DFT results

EAM (force field) gives CuPt2Ta (space group I4/mmm) (remark: doubtful: it relaxed to a cell whose proportions differ from the given one's by over 8%) a single-crystal elastic constant C44 of 77.96 GPa, a ν (Hill average) of 0.395, a polycrystalline longitudinal sound velocity of 3.897 km s⁻¹, a transverse sound velocity vt of the polycrystalline aggregate of 1.626 km s⁻¹ and an elastic Debye temperature θD of 224.3 K. r2SCAN+rVV10 predicts that InScTe3 (space group Cmc2_1) has an effective mass of electrons of 0.48 m₀. vdW-DF3-opt2 predicts that GaNaSTe (space group P-3m1) (cell parameters taken from InGaSTe) has an average DOS within approximately ±0.2 eV of the Fermi level of 0.780 states/eV per atom. r2SCANh predicts that HgZn2Se3 (space group C2) has a calculated bandgap of 1.55 eV. DFT (PBEsol) predicts that InZn2Zr (space group P4/mmm) has a formation enthalpy of -0.33 eV/atom. DFT (r2SCAN) predicts that B8 BaO (-2% isotropic strain within the (10-10) plane) has a c lattice constant of 6.483 Å, a density ρ of 6.342 g/cm³, a mean NN distance of 2.702 Å, a smallest first-neighbour distance of oxygen of 2.702 Å, a largest O–ligand distance in the first coordination shell of 2.754 Å and a strain along the (10-10) plane normal of 1.834 %. As measured, unstrained BaO (cubic, Fm-3m) has a density of 5.992 g/cm³ (single crystal, 298 K). PET-OMat-S+D3(BJ) (machine-learned potential) gives alpha-Bi2O5Se (space group Aem2) (+0.8% isotropic strain within the (100) plane) (remark: without LO-TO splitting) a top zone-centre optical mode of 775 cm^-1. DFT (r2SCAN) predicts that Ta3Mn2Fe (space group P4/mmm) (on the lattice of V3Mn2Fe) (remark: without LO-TO splitting) has a top zone-centre optical mode of 308 cm^-1. DSH predicts that BeTe4Zn3 (space group I-42m) (+2% isotropic strain within the (001) plane) has a calculated bandgap of 2.89 eV. EAM (force field) gives Co2Pd5Pt (space group I4/mmm) a bulk elastic modulus of 213 GPa. PET-OMat-S (machine-learned potential) gives AuLaYZn (space group F-43m) a mean atomic volume of 25.2 Å^3/atom. DFT (PBEsol) predicts that Au2CoRu (space group I-4m2) has an average DOS within approximately ±0.2 eV of the Fermi level of 1.029 states/eV per atom, a ⟨vF⟩ of 2.680 10⁵ m/s, a spin polarization P close to the Fermi level of -31.58 % and a maximum local spin moment of 1.851 μ_B.